HSE06 predicts that BaPdF4 [Fddd] has a calculated VBM–CBM gap of 3.50 eV.
r2SCAN predicts that Sr2Zn2In [C2/c] has a strontium electric field gradient (V_zz) of 4.15 ×10²¹ V/m², a η of the EFG at Sr of 0.51, a modulus of the strontium nuclear quadrupole coupling e²Qq/h of 30.6 MHz, a highest ν_NQR(Sr) of 4.99 MHz, a zinc electric field gradient (V_zz) of 2.40 ×10²¹ V/m² and a η of the EFG at Zn of 0.46.
r2SCAN gives RhPdSi [F-43m] a shear modulus of 67.7 GPa, a Young's modulus of 183 GPa, a Poisson's ratio (μ) of 0.35, a density of 8.92 g cm⁻³, an incompressibility K of 203 GPa and a universal anisotropic index of 1.4.
r2SCAN+rVV10 predicts that C11H12Cl3N2O2PS [P-1] has a ⟨V_Bader⟩(Cl) of 29.9 Å^3.
r2SCAN gives Ca2Pd3Ge [R-3m] (remark: metallic, and in good metals electrons carry most of the heat) an electronic part of the thermal conductivity at 300 K derived from the electrical resistivity via the W–F law of 55 W/m-K, a B/G of 2.77, a longitudinal wave velocity of 4.59 km/s, a shear sound velocity of 2.26 km/s, an average sound velocity of 2.54 km/s, a Debye temperature θ_D of 285 K and a theoretical minimum κ_L of 0.72 W/m-K.
r2SCAN predicts that RuH [Fm-3m] has a cell volume per atom of 7.8 Å³/atom.
r2SCAN gives ScNbPt2Sn2 [Pmn21] an energy offset between the first and second valence bands of 0.19 eV.
r2SCAN gives Y2Au2Zn [P4/mbm] an absorption cross section per particle volume (C_abs/V) for a small sphere immersed in water, 400 to 700 nm of 25 μm²/μm³ and an absorption cross section per particle volume (C_abs/V) for a small sphere immersed in water, 700 to 1350 nm of 5.0 μm²/μm³.
r2SCAN predicts that LiPaZrS4 [Imma] has a maximum ρλ over the transport axes of 94.8 ×10⁻¹⁶ Ω m² and a spin polarisation of the current of 40 %.
r2SCAN predicts that SrMoO2N [P4/mmm] has a shear modulus of 121 GPa, a Young's modulus of 305 GPa, a Poisson's ratio (μ) of 0.26, a density of 6.12 g cm⁻³, an incompressibility K of 211 GPa and a universal anisotropic index of 0.19.
r2SCAN gives Ba2PdAu [P21/m] a bulk modulus B_0 of 33 GPa.
r2SCAN gives Sc4GeS3 [I4/mmm] a lightness (L*) of 65, a CIE 1976 a* coordinate of -3, a CIELAB b* of 1 and a CIELAB chroma of 3.
r2SCAN predicts that Ce6Am4O19 [Cm] has a cell volume per atom of 13.9 Å³/atom.
r2SCAN gives La3TiIn12 [P4/mmm] (remark: metallic, and in good metals electrons carry most of the heat) a B/G of 2.00, a longitudinal wave velocity of 3.52 km/s, a shear sound velocity of 1.93 km/s, an average sound velocity of 2.15 km/s, a Debye temperature θ_D of 217 K and a theoretical minimum κ_L of 0.47 W/m-K.
r2SCAN+rVV10 shifted to the HSE06 gap gives ScInSe2 [R3m] a RI (long-wavelength limit) of 3.16, an ε_inf of 9.97, an index of refraction at 589 nm of 3.88, a long-wavelength Δn of 0.212, a birefringence at 589 nm of 0.429 and an E_onset (direct absorption, α = 1/μm) of 2.19 eV.
r2SCAN+rVV10 predicts that NaCuScTe3 [P21/m] has a reflectance trough wavelength of 410 nm and a dip reflectivity R_dip of 23 %.
r2SCAN predicts that Ni6Zn2Ge [P-62m] has a zinc electric field gradient (V_zz) of 4.95 ×10²¹ V/m², a η of the EFG at Zn of 0.00, a modulus of the zinc nuclear quadrupole coupling e²Qq/h of 14.6 MHz, a highest ν_NQR(Zn) of 4.38 MHz, a germanium electric field gradient (V_zz) of 8.62 ×10²¹ V/m² and a η of the EFG at Ge of 0.00.
r2SCAN gives Sr2PN3 [Cmcm] an elastic tensor component C44 of 90.8 GPa, an elastic tensor component C55 of 60.1 GPa and an elastic tensor component C66 of 33.5 GPa.
r2SCAN+rVV10 gives RbPdInCl6 [P312] a shortest Pd–Cl bond length of 2.52 angstrom, a shortest In–Cl bond length of 2.53 angstrom and a shortest Rb–Cl bond length of 3.23 angstrom.
r2SCAN gives U2N2S [P-3m1] a N(E_F) with SOC of 0.93 per eV per atom.
r2SCAN+rVV10 gives lead dioxide (PbO2) [P21/m] a valence-band density-of-states effective mass of 5.7 m_0, a N_v at 300 K of 3.4e+20 cm⁻³ and a spacing between the uppermost valence band and the next one of like spin of 0.20 eV.
r2SCAN gives FeIrAs6 [C2/m] a Fe 3d partial density of states at the Fermi level per eV per Fe atom of 0.089, an Ir 5d partial density of states at the Fermi level per eV per Ir atom of 0.012, an As 4s partial density of states at the Fermi level per eV per As atom of 0.002 and an As 4p partial density of states at the Fermi level per eV per As atom of 0.018.
r2SCAN gives K2LiInMo3O12 [P21] a r²SCAN energy gap without spin-orbit interaction of 4.25 eV.
r2SCAN shifted to the HSE06 gap predicts that BaMoO3(SeO3) [P21/c] has an E_onset (direct absorption, α = 1/μm) of 4.58 eV, a calculated E_onset − E_g of 0.15 eV, an E_onset (direct absorption, α = 10/μm) of 4.76 eV, an α_dir(589 nm) of 0.00 per μm and a η_max of an ideal 0.5 μm thick solar cell (direct transitions only) of 0.0 %.
HSE06 predicts that C15H8F2O [Pmn21] has a calculated minimum direct energy gap of 3.78 eV and a calculated band gap with SOC of 3.61 eV.
r2SCAN+rVV10 predicts that C24H32Lu2O22 [P-1] has a convex hull distance ΔE_hull of 105 meV per atom, a cohesive energy per atom of 5.02 eV atom⁻¹ and a density of 2.29 g cm⁻³.
r2SCAN shifted to the HSE06 gap gives Na2Hg(CO3)2 [R-3] a RI (long-wavelength limit) of 1.73, an ε_inf of 2.98, an index of refraction at 589 nm of 1.76, a long-wavelength Δn of 0.178, a birefringence at 589 nm of 0.195 and a V_d of 29.
r2SCAN gives Ca6Pd2Au [Immm] an average QTAIM charge of Ca of 1.12 e, an average QTAIM charge of Pd of -2.18 e and an average QTAIM charge of Au of -2.34 e.
HSE06 predicts that Fe2Sn(PO4)3 [R-3c] has a calculated minimum direct energy gap of 1.39 eV and a calculated band gap with SOC of 1.18 eV.
r2SCAN+rVV10 predicts that PtTeIBr [P21/m] has an electron effective mass along a direction 17° from [100] of 0.28 m_0, an electron m* (∥ b) of 0.35 m_0 and a m_e* (17° from c*) of 0.60 m_0.
r2SCAN predicts that Ba2RhPt3Ge4 [P-4m2] has a R(450 nm) of 44 %, a R(550 nm) of 50 %, a R(633 nm) of 61 % and a R(650 nm) of 62 %.
r2SCAN+rVV10 gives Cs4K3NaCl8 [R-3m] a density-of-states mass of conduction electrons of 0.44 m_0, a conduction-band effective DOS at 300 K of 7.3e+18 cm⁻³, a splitting between the lowest and second-lowest conduction bands of 0.36 eV, a hole mass of 6.2 m_0, a valence-band density-of-states effective mass of 6.3 m_0 and a N_v at 300 K of 4e+20 cm⁻³.